| crystal | space group | method | remark | result |
|---|---|---|---|---|
| C14 Al2Hf | - | DFT-r2SCAN | - | optical reflectivity R at 450 nm 56 %; optical reflectivity R at 550 nm 56 %; optical reflectivity R at 633 nm 55 %; optical reflectivity R at 650 nm 55 % |
| AgS3SrY | Pnma, no. 62 | r2SCAN shifted to the HSE06 gap | - | n_∞ 2.40; electronic contribution to the dielectric constant 5.76; index of refraction at 589 nm 2.54; long-wavelength birefringence 0.047; birefringence (λ = 589 nm) 0.054; direct optical absorption onset E_onset at 1 μm⁻¹ 3.02 eV |
| NaPuS4Si | P-1, no. 2 | DFT-r2SCAN | One compound that might be among its lowest competing phases, Pu4Si3S12 (structure by analogy, space group R3c, with 38 atoms in its primitive cell), went uncalculated, so the energy above the hull may be too low | ΔE_hull 0.0 meV per atom |
| Nb3Ru3Ta2 | R3m, no. 160 | DFT-r2SCAN | - | ε″ (interband, 0.5 eV) 58; ε″ (interband, 0.75 eV) 41; ε″ (interband, 1 eV) 42; ε″ (interband, 1.25 eV) 42; ε″ (interband, 1.5 eV) 45; ε″ (interband, 2 eV) 41 |